DFT results

Formula & Symmetry & Case & Functional & Remark & Result \\
\hline
rhodium aluminide & Pm-3m & randomly located nitrogen interstitial defects (N_i), concentration of 11.8 per 100 host sites & r2SCAN on PBEsol geometries & a cell changed shape, which a film might not allow; not fully relaxed & approximate Rh share of the projected DOS at the Fermi level 92 %; approximate Al share of the projected DOS at the Fermi level 2 %; approximate N share of the projected DOS at the Fermi level 5 % \\
gas-phase dissociative electron attachment e⁻ + ZnMeF → ZnMe + F⁻ & - & - & r2SCAN-D4//ωB97X-D3(BJ) & not checked against measurements & thermochemical threshold at 0 K 2.20 eV \\
Al(CH3)-covered W(110) & - & lateral cell area: 1.14 nm² & r2SCAN+rVV10//rev-vdW-DF2 & not checked against measurements; a forced packing, past saturation & mean formation energy per adsorbate at 11.4 per nm², against Al(s), CH4(g) and H2(g) -0.59 eV; mean formation energy per adsorbate at 12.3 per nm², against Al(s), CH4(g) and H2(g) -0.31 eV \\
cristobalite-like germanium diselenide & I-42d & Fe at the Ge position (Fe_Ge) & r2SCAN+rVV10 with HSE06 band edges & less sure for a partly filled d or f shell; this method missed its lab check & E(0/+1) - E_VBM 0.15 eV; E_CBM - E(0/+1) 2.23 eV; E(-1/0) - E_VBM 0.73 eV; E_CBM - E(-1/0) 1.64 eV; E(-2/-1) - E_VBM 1.95 eV; E_CBM - E(-2/-1) 0.43 eV \\
SiMe3(NHSiMe3) adsorbed on bare α-MoO3(010) & - & coverage 0.77 per nm², intact & r2SCAN+rVV10 & the gap nearly closes, so it's sensitive to the cell and method & deformation energy of the surface 0.01 eV; adsorbate distortion energy 0.01 eV; adsorbate-surface interaction energy E_int at the adsorbed geometry -0.55 eV; E_ads,nl (nonlocal dispersion part of the adsorption energy) -0.43 eV \\
w-GaN:Lu with Lu at 16.7% of cation sites & - & (0001) film, in-plane biaxial strain +2%, a single quasi-random Ga40Lu8N48 configuration & r2SCAN+rVV10 & - & mass density 6.802 g cm⁻³; effective polar phonon frequency (⊥ c) 506 cm-1; ω_eff,∥ of the polar phonons (∥ c) 457 cm-1 \\
methylated amorphous SiO2 (a model of SiOCH), with 2.8 Si-CH3 and 1.4 OH per nm² & - & reaction O-H* + APTES → O-Si(OEt)2(C3H8N)* + EtOH (APTES = (3-aminopropyl)triethoxysilane), 1.45 nm² cell, gas at 10 Pa & transition-state theory on HSE06-D3(BJ)//r2SCAN+rVV10 & r2SCAN+rVV10 missed its lab check on sticking probabilities; one patch of a glass that a learned potential made; the slab may have a lower form & Arrhenius activation energy Ea with the adsorbed state as initial state, T = 250 °C 1.27 eV; log10 of the rate constant from the adsorbed state in s⁻¹ at 250 °C -1.1; log10(k_rev/s⁻¹) at 250 °C 2.4; decadic logarithm of the reaction probability per incident molecule at 250 °C -8.3 \\
freestanding Hf0.5Zr0.5O2 membrane with (110) faces and 8 cation layers, derived from the polar oIII polymorph (Pca2_1) & - & spontaneous polarization along c, Hf/Zr/Hf/Zr plane sequence, top and bottom surfaces each with 3 HCl added per 37 Å² & PBEsol on r2SCAN+rVV10 geometries & not checked against measurements & surface energy per unit area (mean of both faces, relative to the crystal and free HCl at 0 K) -0.4 J m⁻²; ΔE vs. bulk m-phase (P21/c) and free HCl at 0 K -54.0 meV per cation; energy of the parent bulk crystal relative to the bulk monoclinic (P21/c) phase 55.8 meV per cation; total-energy change on adsorption per HCl added to the pristine slab (negative if stabilizing) -1.511 eV \\
amorphous In-Ga-Zn oxide (In:Ga:Zn = 2:1:1) & - & In atom (bonded to 6 O; 3.98 Å from the defect) at interstitial H (charge +1; as a hydroxyl; nearest metals Zn at 2.3 Å, Ga at 2.4 Å, Zn at 2.9 Å, Zn at 3.0 Å and In at 3.0 Å) & LAK on r2SCAN geometries & such values missed their lab check, which had only other elements; a learned potential made the glass; the structure isn't a minimum in HSE06 & indium-115 quadrupolar coupling C_Q -181 MHz \\
elementary step O2* → 2O* on Ir(111) in the presence of 1.9 CH2CHCH2* per nm² & - & lateral cell area: 1.03 nm² & rev-vdW-DF2 & this method missed its lab check on clean surfaces' barriers & activation energy (Ea) relative to the adsorbed reactant state 0.08 eV; reverse reaction barrier with respect to separately adsorbed products 2.27 eV; ΔETS relative to the clean surface (gas-phase reference for both) -0.20 eV \\
the gas-phase reaction ZrMe(OMe)3 → Zr(OMe)3 + Me & - & - & a collision-limit estimate on ωB97M-V//PBE0-D3(BJ) & not checked against measurements & log₁₀ of the upper-bound high-pressure-limit rate coefficient in s⁻¹ at 200 °C -14.5; log₁₀ of the upper-bound high-pressure-limit rate coefficient in s⁻¹ at 300 °C -8.7; log₁₀ of the upper-bound high-pressure-limit rate coefficient in s⁻¹ at 400 °C -4.6 \\
gaseous RuI2(CO) & - & name: carbonyldiiodoruthenium & B2GP-PLYP-D3(BJ)//ωB97X-D3(BJ) & the singlet is spin-contaminated, so the true gap may differ much & triplet-to-singlet electronic energy change 0.17 eV \\
Ge(100)-(2×1), with one OH and one H on each dimer, and every OH on the same side of the row & - & reaction O-H* + SiH3(NiPr2) → O-SiH3* + HNiPr2 (first ligand exchange), 1.28 nm² cell & r2SCAN+rVV10 & not checked against measurements; the by-product is still bonded & reaction energy from separated reactants to adsorbed products, before desorption -0.61 eV \\
Hf-doped CaTiO3 perovskite (6 Hf replacing Ti per 8 f.u.) & - & single SQS realization, relaxed to zero stress then held at constant strain, P1 symmetry, a ≤ b ≤ c in the pseudocubic frame, monodomain state at 0 K & LDA & the same calculation in r2SCAN+rVV10 missed its lab check; the cell is polar, so this may be a frozen ferroelectric's response; r2SCAN+rVV10 overestimates undoped CaTiO3's permittivity & lowest principal static dielectric constant 25.4; middle eigenvalue of the static dielectric tensor 33.4; maximum principal static relative permittivity 53.9 \\
dissociation step *Ti(C6H6)(NH2) → *Ti(C6H6) + *NH2 on the (100) facet of TiN terminated by both N and Ti & - & - & RPBE//rev-vdW-DF2 & this method puts whole depositions too far uphill & reaction energy for separately adsorbed reactants and products 1.07 eV \\
bare monoclinic WO3(001) & - & ordered monolayer of the thiol C8H18S (R-SH → RS* + H*, R = octyl, H* on a surface anion), 1.84 molecules per nm², 1 per cell & r2SCAN+rVV10 on rev-vdW-DF2 geometries & this kind of calculation missed its lab check; such changes were mostly too negative; protons moved, so the layer isn't quite the equation's product & work function change upon coating (vacuum level shift, no band bending) -1.22 eV \\
La⁺ + Br + 2e⁻ channel of gas-phase LaBr electron ionization & - & - & ωB97M-V//ωB97X-D3(BJ) & not checked against measurements; includes a large, rough spin-orbit shift; a ground state's spin is unsure; spin-contaminated; an atom's spin-orbit lowering may be too small & thermochemical threshold at 0 K 9.87 eV \\
gas-phase reaction [Mg(NHtBu)2]2 → 2 Mg(NHtBu)2 & - & - & a collision-limit estimate on ωB97M(2)//PBE0-D3(BJ) & not checked against measurements & log₁₀ of the upper-bound high-pressure-limit rate coefficient in s⁻¹ at 200 °C -6.7; log₁₀ of the upper-bound high-pressure-limit rate coefficient in s⁻¹ at 300 °C -1.8; log₁₀ of the upper-bound high-pressure-limit rate coefficient in s⁻¹ at 400 °C 1.6 \\
Zn(iPr-amd)(C2H5) adsorbed on Cu(111) & - & iPr-amd: N,N'-diisopropylacetamidinate & rev-vdW-DF2 & this method missed its lab check on binding energies; some starts fell apart, so it may be short-lived & Gibbs adsorption energy within the harmonic approximation at 200 °C and 10 Pa 0.10 eV; Gibbs adsorption energy within the harmonic approximation at 300 °C and 10 Pa 0.43 eV; Gibbs adsorption energy within the harmonic approximation at 400 °C and 10 Pa 0.76 eV \\
wurtzite beryllium oxide & P6_3mc & Ru interstitial (Ru_i) & r2SCAN with HSE06 band edges & a lower state may be missing; an unsure finite-size correction; such peaks were too low in GaN & luminescence band maximum for radiative capture of a hole by the defect with charge +1 3.71 eV \\
non-crystalline In-Zn oxide of metal composition In:Zn = 5:1 & - & O atom (bonded to 4 In at 2.13 to 2.24 Å), defect-free, melt-quenched sample 2 & LAK on r2SCAN geometries & such values missed their lab check; a learned potential made the glass & ¹⁷O C_Q 1.89 MHz \\
Y3Pd2Si3 & Cmcm & r²SCAN geometry, a < b < c setting & r2SCAN + spin-orbit coupling & - & ballistic conductance per unit area across the (001) plane 0.123 ×10¹⁵ S/m²; ballistic conductance per unit area across the (100) plane 0.271 ×10¹⁵ S/m²; ballistic conductance per unit area across the (010) plane 0.273 ×10¹⁵ S/m²; ballistic conductance per unit area across the (110) plane 0.268 ×10¹⁵ S/m²; ballistic conductance per unit area across the (101) plane 0.263 ×10¹⁵ S/m²; ballistic conductance per unit area across the (011) plane 0.229 ×10¹⁵ S/m² \\
dissociation of adsorbed MoO2 into adsorbed MoO and O on O-precovered Mo(110) (10.7 O atoms per nm²) & - & lateral cell area: 1.12 nm² & rev-vdW-DF2 & the layer has a lower arrangement that the search missed; the barrier may be too high, as the path starts above the reactants' lowest state; the saddle has no imaginary mode on a rigid slab; the layer rearranges into a higher form than its reference, and a lower one may exist; the barrier may be too low, as DFT didn't follow the whole path & r(Mo···O) of the scissile bond in the transition structure 2.87 Å; net atomic Bader charges summed over the adsorbate in the transition state -1.63 e; ΔZPE‡ (forward) -0.02 eV \\
one Sc atom on a free-standing pristine PtS2 monolayer with the octahedral 1T structure & - & - & rev-vdW-DF2 on r2SCAN+rVV10 geometries & not checked against measurements; a trap on the path costs more to leave & penetration barrier through the sheet from the landing site 0.56 eV \\